DFT results

With r²SCAN, we obtain for HoMnAl (space group #74) a heat of formation of -0.40 eV per atom. With r²SCAN, we obtain for ilmenite-type CoMnO$_3$ a heat of formation of -1.75 eV per atom. Experiment gives CaAl2 (Fd-3m) a formation enthalpy of -100 kJ/mol. Calculations on CaAl$_2$ (space group #74) with r²SCAN yield a heat of formation of -0.33 eV per atom. Calculations on Ca$_7$SnMo$_8$O$_{32}$ (space group #82) with r²SCANh yield a heat of formation of -2.62 eV per atom. Calculations on half-Heusler MnPtSn (space group #216) with r²SCAN yield a heat of formation of -0.55 eV per atom. Calculations on Sr$_2$MgCu$_2$ (space group #71) with r²SCAN+rVV10 yield a heat of formation of -0.01 eV per atom. Calculations on Ce$_2$(CN$_2$)$_3$ (space group #12) with r²SCAN yield a heat of formation of -0.85 eV per atom. Calculations on Mg$_2$IrGa (space group #194) with r²SCAN yield a heat of formation of -0.51 eV per atom. Calculations on Zr$_4$Cu$_2$N (space group #227) with HSE yield a heat of formation of -0.68 eV per atom. With r²SCAN+rVV10, we obtain for GeTa$_3$Te$_6$ (space group #62) a heat of formation of -0.43 eV per atom. Calculations on Ti5Bi (space group P21/m) with r²SCAN+rVV10 yield a heat of formation of -0.13 eV per atom. Calculations on Ta4GaC2 (space group Cmcm) with GGA-PBEsol yield a heat of formation of -0.56 eV per atom. Calculations on Na$_4$Bi$_2$O$_5$ (space group #2) with HSE yield a heat of formation of -1.36 eV per atom. With r²SCAN, we obtain for BaGa$_{12}$O$_{19}$ (space group #186) a heat of formation of -2.17 eV per atom. With r²SCAN, we obtain for α-BaAlF$_5$ a heat of formation of -4.08 eV per atom. As measured, Y2O3 (cubic, Ia-3) has a formation enthalpy of -455.4 kcal/mol, or -3.95 eV/atom (298 K). With r²SCAN, we obtain for cubic Y2O3 (space group Ia-3) (no spin) a heat of formation of -3.88 eV per atom. With r²SCAN+rVV10, we obtain for Sn$_4$SbTe$_3$ (space group #139) a heat of formation of -0.19 eV per atom. Experiment gives Pb3V2O8 (P21/c) a formation enthalpy of -1.893 eV/atom (298 K). Calculations on beta-Pb$_3$V$_2$O$_8$ with HSE yield a heat of formation of -1.92 eV per atom. With r²SCAN, we obtain for Nb$_4$SiC$_3$ MAX phase a heat of formation of -0.61 eV per atom. With HSEsol, we obtain for Ba$_4$Sn$_{11}$RuO$_{16}$ (space group #1) a heat of formation of -1.65 eV per atom. Calculations on Pd$_4$GeAs (space group #62) with r²SCAN yield a heat of formation of -0.46 eV per atom. Experimentally, AuZn3 (Pm-3n) has a formation enthalpy of -93.8 kJ/mol (298 K). Calculations on AuZn3 (space group P63/mmc) with r²SCAN yield a heat of formation of -0.16 eV per atom. With r²SCAN+U, we obtain for Mg$_2$ZnO$_3$ (space group #164) a heat of formation of -2.57 eV per atom. Calculations on monoclinic Mg3N4Pu (space group P2/c) with r²SCAN yield a heat of formation of -1.04 eV per atom. With r²SCAN+rVV10, we obtain for BaAu$_4$Bi$_{12}$ (space group #204) a heat of formation of -0.13 eV per atom. With r²SCAN, we obtain for Zr$_2$Nb$_3$Re (space group #166) a heat of formation of -0.16 eV per atom. With r²SCANh, we obtain for MgTeO$_4$ (space group #13) a heat of formation of -1.77 eV per atom. With r²SCAN, we obtain for Cs$_2$NiAs$_2$ (space group #63) a heat of formation of -0.55 eV per atom. Calculations on PdSnAs (space group P21/c) with r²SCAN+rVV10 yield a heat of formation of -0.36 eV per atom. With r²SCAN+rVV10, we obtain for MgCd2ZnTe4 (space group I-4) (no spin) a heat of formation of -0.64 eV per atom. Calculations on Ag$_4$Cu$_8$AuP$_3$S$_{16}$ (space group #1) with r²SCAN yield a heat of formation of -0.25 eV per atom. With r²SCAN+rVV10, we obtain for Zr2Te3 (space group R-3) a heat of formation of -1.08 eV per atom.